DFT results

## orthorhombic LuOI (lutetium oxyiodide) in Pnma, No. 62
r2SCAN+rVV10 results
total magnetic moment per atom: 0.00 μB per atom